Crystal & System & Functional & Magnetic moment within the N's atomic spheres (at 37.02 fs) [μB] & Magnetic moment within the N's atomic spheres (at 48.81 fs) [μB] & Magnetic moment within the N's atomic spheres (at 60.76 fs) [μB] & Magnetic moment within the N's atomic spheres (at 77.08 fs) [μB] \\
\hline
TiN(111), with a full layer of F in the places of the next N & recoil ejection of N from the surface, N atom 2.45 Å below the topmost atom, with 6 N-Ti bonds to the surface, 17.59 eV recoil along the outward surface normal, 0.93 nm² cell, 0 K, single trajectory & r2SCAN molecular dynamics & 1.47 & 1.73 & 1.85 & 1.90 \\